DFT results

the first intermediate in the aqueous cleavage of the Si-Ge bond of Si(GeH3)(OH)2-GeH3 (a cluster model of SiGe) by water (helped by NH3), 3 further explicit waters, etchant at 1 mol/L, associative path; at this point: adduct by ωB97M-V/SMD//B3LYP-D4 -> Si-Ge WBO (bond to leaving group) 0.90, net atomic charge of the silicon centre from intrinsic atomic orbitals 1.15 e, q_IAO(leaving Ge) 0.14 e
intermediate 1 in the scission of the Si-Ge bond of SiGe (cluster model Si(OH)3-GeH3) by the OH⁻ anion in an aqueous medium, 3 further explicit waters, etchant at 1 mol/L, associative path; at this point: adduct by ωB97M-V/SMD//B3LYP-D4 -> Si-Ge WBO (bond to leaving group) 0.70, net atomic charge of the silicon centre from intrinsic atomic orbitals 1.63 e, q_IAO(leaving Ge) -0.03 e
the first transition state in the aqueous cleavage of the Si-Ge bond of Si(GeH3)(OH)2-GeH3 (a cluster model of SiGe) by water (helped by NH3), 3 further explicit waters, etchant at 1 mol/L, associative path; at this point: Si-O forms by ωB97M-V/SMD//B3LYP-D4 -> Si-Ge WBO (bond to leaving group) 0.89, net atomic charge of the silicon centre from intrinsic atomic orbitals 1.20 e, q_IAO(leaving Ge) 0.13 e, Wiberg bond index of the forming Si–O bond 0.27
transition state in the aqueous oxidation of the Si-Ge bond of SiH2(GeH3)-GeH3 (a cluster model of SiGe) by H2SO5, 3 further explicit waters, etchant at 1 mol/L, its parts already together, one-step oxidation; at this point: Si-O forms, Ge-O forms, Si-Ge breaks, O-O breaks and 2 H transfers by ωB97M-V/SMD//B3LYP-D4 -> Si-Ge WBO (bond to leaving group) 0.79, net atomic charge of the silicon centre from intrinsic atomic orbitals 0.46 e, q_IAO(leaving Ge) 0.25 e, Wiberg bond index of the forming Si–O bond 0.28
the intermediate in the aqueous oxidation of the Si-Ge bond of SiH2F-GeH3 (a cluster model of SiGe) by HO2⁻, 3 further explicit waters, etchant at 1 mol/L, multistep oxidation; at this point: adduct by ωB97M-V/SMD//B3LYP-D4 -> Si-Ge WBO (bond to leaving group) 0.89, net atomic charge of the silicon centre from intrinsic atomic orbitals 0.98 e, q_IAO(leaving Ge) 0.13 e, Wiberg bond index of the newly formed Si–O bond 0.47
the first intermediate in the aqueous oxidation of the Si-Ge bond of Si(SiH3)2(OH)-GeH3 (a cluster model of SiGe) by H2O2, 3 further explicit waters, etchant at 1 mol/L, multistep oxidation; at this point: adduct by ωB97M-V/SMD//B3LYP-D4 -> Si-Ge WBO (bond to leaving group) 0.72, net atomic charge of the silicon centre from intrinsic atomic orbitals 0.73 e, q_IAO(leaving Ge) -0.02 e
the second transition state in the aqueous oxidation of the Si-Ge bond of SiH2(OH)-Ge(GeH3)3 (a cluster model of SiGe) by peracetic acid, 3 further explicit waters, etchant at 1 mol/L, multistep oxidation; at this point: 2 H transfers by ωB97M-V/SMD//B3LYP-D4 -> Si-Ge WBO (bond to leaving group) 0.88, net atomic charge of the silicon centre from intrinsic atomic orbitals 0.94 e, q_IAO(leaving Ge) -0.20 e
first intermediate in the aqueous cleavage of the Si-Ge bond of Si(OSiH3)3-GeH3 (a cluster model of SiGe under its native oxide) by HF, 3 further explicit waters, etchant at 1 mol/L, associative path; at this point: adduct by ωB97M-V/SMD//B3LYP-D4 -> Si-Ge WBO (bond to leaving group) 0.86, net atomic charge of the silicon centre from intrinsic atomic orbitals 1.56 e, q_IAO(leaving Ge) 0.13 e, Wiberg bond index of the newly formed Si–F bond 0.44
second intermediate in the aqueous cleavage of the Si-Ge bond of SiH2F-GeH3 (a cluster model of SiGe) by F⁻, 3 further explicit waters, etchant at 1 mol/L, associative path; at this point: adduct by ωB97M-V/SMD//B3LYP-D4 -> Si-Ge WBO (bond to leaving group) 0.73, net atomic charge of the silicon centre from intrinsic atomic orbitals 1.16 e, q_IAO(leaving Ge) -0.01 e, Wiberg bond index of the newly formed Si–O bond 0.25
INT2 for Si–Ge bond cleavage in SiH2(GeH3)-GeH3 (SiGe cluster model) by aqueous NH2O⁻, 3 further explicit waters, etchant at 1 mol/L, associative path; at this point: with the bond broken and a new group on the center by ωB97M-V/SMD//B3LYP-D4 -> Si-Ge WBO (bond to leaving group) 0.15, net atomic charge of the silicon centre from intrinsic atomic orbitals 0.82 e, q_IAO(leaving Ge) -0.36 e, Wiberg bond index of the newly formed Si–O bond 0.65
first intermediate in the aqueous oxidation of the Si-Ge bond of Si(GeH3)(OH)2-GeH3 (a cluster model of SiGe) by H2O2 with F⁻, 3 further explicit waters, etchant at 1 mol/L, its parts already together, multistep oxidation; at this point: adduct by ωB97M-V/SMD//B3LYP-D4 -> Si-Ge WBO (bond to leaving group) 0.89, net atomic charge of the silicon centre from intrinsic atomic orbitals 1.21 e, q_IAO(leaving Ge) 0.14 e, Wiberg bond index of the newly formed Si–F bond 0.36
first intermediate in the cleavage of the Si–Ge bond of the SiGe cluster model Si(GeH3)2(OH)-GeH3 by HF in aqueous solution, 3 further explicit waters, etchant at 1 mol/L, associative path; at this point: adduct by ωB97M-V/SMD//B3LYP-D4 -> Si-Ge WBO (bond to leaving group) 0.76, net atomic charge of the silicon centre from intrinsic atomic orbitals 0.86 e, q_IAO(leaving Ge) 0.01 e, Wiberg bond index of the newly formed Si–F bond 0.35
second transition state in the aqueous cleavage of the Si-Ge bond of Si(GeH3)(OH)2-GeH3 (a cluster model of SiGe) by two HF, 3 further explicit waters, etchant at 1 mol/L, its parts already together, associative path; at this point: Si-Ge breaks by ωB97M-V/SMD//B3LYP-D4 -> Si-Ge WBO (bond to leaving group) 0.19, net atomic charge of the silicon centre from intrinsic atomic orbitals 1.53 e, q_IAO(leaving Ge) -0.36 e
intermediate in the aqueous oxidation of the Si-Ge bond of SiH3-GeH3 (a cluster model of SiGe) by H2O2, 3 further explicit waters, etchant at 1 mol/L, multistep oxidation; at this point: adduct by ωB97M-V/SMD//B3LYP-D4 -> Si-Ge WBO (bond to leaving group) 0.94, net atomic charge of the silicon centre from intrinsic atomic orbitals 0.54 e, q_IAO(leaving Ge) 0.16 e, Wiberg bond index of the newly formed Si–O bond 0.27
the second intermediate in the aqueous oxidation of the Si-Ge bond of SiH2(OH)-GeH3 (a cluster model of SiGe) by peracetic acid, 3 further explicit waters, etchant at 1 mol/L, multistep oxidation; at this point: adduct by ωB97M-V/SMD//B3LYP-D4 -> Si-Ge WBO (bond to leaving group) 0.96, net atomic charge of the silicon centre from intrinsic atomic orbitals 0.85 e, q_IAO(leaving Ge) 0.17 e
second transition state in the aqueous oxidation of the Si-Ge bond of Si(GeH3)(OH)2-GeH3 (a cluster model of SiGe) by ClO⁻, 3 further explicit waters, etchant at 1 mol/L, multistep oxidation; at this point: Ge-O forms, Si-Ge breaks and O-Cl breaks by ωB97M-V/SMD//B3LYP-D4 -> Si-Ge WBO (bond to leaving group) 0.75, net atomic charge of the silicon centre from intrinsic atomic orbitals 1.24 e, q_IAO(leaving Ge) 0.12 e
transition state 2 of the SiH2(OH)-GeH3 + OH⁻ reaction in aqueous solution (Si–Ge scission, cluster model of SiGe), 3 further explicit waters, etchant at 1 mol/L, associative path; at this point: Si-Ge breaks by ωB97M-V/SMD//B3LYP-D4 -> Si-Ge WBO (bond to leaving group) 0.40, net atomic charge of the silicon centre from intrinsic atomic orbitals 1.23 e, q_IAO(leaving Ge) -0.26 e
the first transition state in the aqueous cleavage of the Si-Ge bond of Si(OSiH3)2(GeH3)-GeH3 (a cluster model of SiGe under its native oxide) by OH⁻, 3 further explicit waters, etchant at 1 mol/L, associative path; at this point: Si-O forms and H transfer by ωB97M-V/SMD//B3LYP-D4 -> Si-Ge WBO (bond to leaving group) 0.92, net atomic charge of the silicon centre from intrinsic atomic orbitals 1.13 e, q_IAO(leaving Ge) 0.19 e, Wiberg bond index of the forming Si–O bond 0.08
intermediate 1 in the scission of the Si-Ge bond of SiGe (cluster model Si(GeH3)(OH)2-GeH3) by the HF2⁻ anion in an aqueous medium, 3 further explicit waters, etchant at 1 mol/L, associative path; at this point: adduct by ωB97M-V/SMD//B3LYP-D4 -> Si-Ge WBO (bond to leaving group) 0.87, net atomic charge of the silicon centre from intrinsic atomic orbitals 1.24 e, q_IAO(leaving Ge) 0.11 e, Wiberg bond index of the newly formed Si–F bond 0.40
first TS of the aqueous SiH2F-GeH3 + HF reaction (Si-Ge bond breaking, cluster model of SiGe), 3 further explicit waters, etchant at 1 mol/L, associative path; at this point: Si-F forms and H transfer by ωB97M-V/SMD//B3LYP-D4 -> Si-Ge WBO (bond to leaving group) 0.97, net atomic charge of the silicon centre from intrinsic atomic orbitals 0.95 e, q_IAO(leaving Ge) 0.19 e, Wiberg bond index of the forming Si–F bond 0.15
second transition state in the aqueous oxidation of the Si-Ge bond of Si(SiH3)2(OH)-GeH3 (a cluster model of SiGe) by HO2⁻, 3 further explicit waters, etchant at 1 mol/L, multistep oxidation; at this point: Ge-O forms, Si-Ge breaks, O-O breaks and H transfer by ωB97M-V/SMD//B3LYP-D4 -> Si-Ge WBO (bond to leaving group) 0.55, net atomic charge of the silicon centre from intrinsic atomic orbitals 0.84 e, q_IAO(leaving Ge) 0.03 e
first transition state (TS1) in the aqueous reaction of F⁻ with Si(GeH3)3-GeH3 (SiGe model cluster, Si-Ge scission), 3 further explicit waters, etchant at 1 mol/L, associative path; at this point: Si-F forms by ωB97M-V/SMD//B3LYP-D4 -> Si-Ge WBO (bond to leaving group) 0.96, net atomic charge of the silicon centre from intrinsic atomic orbitals 0.23 e, q_IAO(leaving Ge) 0.24 e, Wiberg bond index of the forming Si–F bond 0.17
the transition state in the aqueous cleavage of the Si-Ge bond of SiH2(GeH3)-GeH3 (a cluster model of SiGe) by HF with HCl, 3 further explicit waters, etchant at 1 mol/L, its parts already together, direct path with no adduct; at this point: Si-F forms, Si-Ge breaks and 3 H transfers by ωB97M-V/SMD//B3LYP-D4 -> Si-Ge WBO (bond to leaving group) 0.51, net atomic charge of the silicon centre from intrinsic atomic orbitals 0.72 e, q_IAO(leaving Ge) -0.18 e, Wiberg bond index of the forming Si–F bond 0.41
first transition state in the aqueous oxidation of the Si-Ge bond of SiH2(OH)-Ge(SiH3)3 (a cluster model of SiGe) by HO2⁻, 3 further explicit waters, etchant at 1 mol/L, multistep oxidation; at this point: Si-O forms by ωB97M-V/SMD//B3LYP-D4 -> Si-Ge WBO (bond to leaving group) 0.91, net atomic charge of the silicon centre from intrinsic atomic orbitals 0.94 e, q_IAO(leaving Ge) -0.34 e, Wiberg bond index of the forming Si–O bond 0.15